* Au2ZnAt4 (101) [I-42m], slab thickness = 11.4 Å: HSEsol electron affinity χ 3.91 eV